Computed values

A complex of oxygen-site carbon and the oxygen vacancy in low quartz (SiO$_2$) was studied in HSE06 (remark: C_O–v_O(+2) has rearranged away from the named sites; the host may rearrange around C_O–v_O(+2); a lower state of C_O–v_O(+2) may be missing; C_O–v_O(+2) may not be converged), where its net spin moment (charge +2) equals 0 μB. Within r²SCAN, stannite Cu$_2$MnSnSe$_4$ (110) [I$\bar{4}$2m] (Cu$_2$Se$_{1.5}$ (out of Cu$_2$Se$_2$) termination above MnSnSe$_2$, from the bulk band edges) is found to have an ionization potential of 5.51 eV. Within r²SCAN, Heusler Co$_2$ZrSn (111) (a half layer of Zr termination above Co) is found to have a work function of 3.02 eV. rhombohedral As$_2$TeSe$_2$ [R$\bar{3}$m] was studied in r²SCAN+rVV10, where its exfoliation energy equals 21.9 meV/Å², its exfoliation energy equals 57 meV/atom and its layer ionisation energy equals 5.53 eV. Within r²SCAN, monoclinic CaP$_7$ (10$\bar{1}$) [P2$_1$/c] (Ca termination above 2 P) is found to have a surface energy of 0.67 J/m². orthorhombic Sb$_2$Te$_2$S (010) [Pnma] (Sb$_2$Te$_2$S termination above Sb$_2$Te$_2$S, from the bulk band edges) was studied in r²SCAN+rVV10, where its ionization potential equals 4.66 eV. Within r²SCAN, orthorhombic Ba$_3$InGaSn$_2$ (011) [Imm2] (Ba termination above Sn and In) is found to have a work function of 2.41 eV. hexagonal DyCuGe (0001) [P6$_3$mc] (Dy termination above Ge) was studied in r²SCAN, where its work function equals 3.60 eV. orthorhombic YF3 [Pnma] was studied in r²SCAN, where its energy above hull equals 0.0 meV/atom, its cohesive energy equals 6.18 eV/atom and its density equals 5.06 g/cm³. In experiments on it, the cohesive energy is 6.14 eV per atom (heats of formation) and the density is 5.069 g/cm³. Promethium-site zirconium in monoclinic Cs$_3$Pr$_2$PmS$_6$ [C2/m] (at the chemical potential limit most favorable to the defect) was studied in r²SCAN+rVV10 with HSE06 band edges (remark: further charges may be stable), where its formation energy with Fermi level in mid gap equals -0.46 eV. La on Si's site in zinc-blende GeSi [F-43m] was studied in r²SCAN with HSE06 band edges, where its zero phonon line (hole capture at charge -1) equals 0.69 eV, its relaxation energy (hole capture at charge -1) equals 0.25 eV, its mean phonon energy (hole capture at charge -1) equals 19 meV, its lower bound on the Huang Rhys factor (hole capture at charge -1) equals 13.1, its classical barrier to nonradiative capture (hole capture at charge -1) equals 0.19 eV and its emission peak if radiative (hole capture at charge -1) equals 0.43 eV. Within r²SCAN, a configurationally random alloy of InTa$_x$Nb$_{1-x}$O$_4$ (x = 0.5) [P2/c] is found to have an energy of formation of -2.57 eV per atom. Within HSE06, a complex of interstitial hydrogen and interstitial oxygen in alpha-Al$_2$O$_3$ (remark: the host may rearrange around H_i–O_i(+3); the host may rearrange around O_i(+2)) is found to have a binding energy (positive if they attract) (Fermi level at the valence band's top) of -0.20 eV. tetragonal BaIrGa [P4/nmm] was studied in r²SCAN+rVV10, where its nearest neighbours (Ir–Ga) equals 2.52 Å and its nearest neighbours (Ba–Ir) equals 3.29 Å. Within HSE06, the strontium vacancy in orthorhombic Sr$_2$PO$_3$N [Pnma] (Wyckoff 4c, x = 0.16, y = 0.25, z = 0.58) is found to have a transition level above valence band (+2/+1) of 0.78 eV, a transition level below conduction band (+2/+1) of 4.47 eV, a transition level above valence band (+1/-2) of 1.24 eV and a transition level below conduction band (+1/-2) of 4.01 eV. A random alloy of Al0.633Sc0.367N [P63mc] was studied in HSE06, where its theoretical band gap equals 4.55 eV. A magnesium-on-strontium antisite defect in tetragonal SrMg$_3$TiN$_4$ [I4$_1$/a] was studied in r²SCAN with HSE06 band edges, where its unpaired electrons (charge +1) equals 1, its unpaired electrons (charge 0) equals 0.00 and its unpaired electrons (charge -1) equals 1. Within r²SCAN+rVV10, the (20-1) surface of Ba7SrPd3 [Cm] (ending in 3 Ba over Sr and, on the other side, ending in 4 Ba over 3 Pd) is found to have a mean surface energy of 0.30 J/m², a cleavage energy of 37.0 meV/Å² and a mean tensile surface stress averaged over directions of -0.2 N/m. CoMnS2 [P-4m2] was studied in r²SCAN+rVV10, where its exfoliation energy equals 20.8 meV/Å², its exfoliation energy equals 82 meV/atom, its layer states at Fermi level equals 0.27 per eV per atom and its layer band overlap equals 0.35 eV. Within r²SCAN+rVV10, the neutral ytterbium vacancy in tetragonal RbYbSb [P4/nmm] (under ytterbium-rich conditions) (remark: may be in an excited spin state) is found to have a unrelaxed formation energy of 1.90 eV. Zinc-site ruthenium in zinc-blende ZnSe (at the chemical potential limit most favorable to the defect) was studied in r²SCAN with HSE06 band edges, where its formation energy with Fermi level at valence band top (charge +2) equals 0.88 eV, its formation energy with Fermi level at valence band top (charge +1) equals 1.37 eV, its formation energy with Fermi level at valence band top (charge 0) equals 2.48 eV and its formation energy with Fermi level at valence band top (charge -1) equals 4.21 eV. orthorhombic ScFe$_4$Si$_2$ (100) [Pnnm] (Sc termination above Fe and, on the other side, Fe termination above Fe and Si) was studied in r²SCAN, where its mean surface energy equals 2.30 J/m² and its mean tensile surface stress averaged over directions equals 1.2 N/m. Within r²SCAN+U, the (0001) surface of MnPtTeO6 [P-31c] (ending in half a plane of Mn over 3 O) is found to have a moment within spheres of topmost atoms (Mn) of 3.98 μB. Within r²SCAN, the (01-12) surface of Ti4C3N [R-3m] (ending in half a plane of CN over 2 Ti) is found to have a tensile surface stress averaged over directions of -0.7 N/m.